Simulation summary

MnCo (P-3m1) / DFT-PBEsol / density of electronic states g(E) within roughly 0.2 eV on either side of the Fermi level 1.525 states/eV per atom / Fermi velocity averaged over the Fermi surface 2.418 10⁵ m/s
tetragonal CaY<sub>2</sub>Au<sub>3</sub>(110) slab (#123), 10.1-Å-thick slab / DFT-HSE06 / density of electronic states g(E) within roughly 0.2 eV on either side of the Fermi level 0.604 states/eV per atom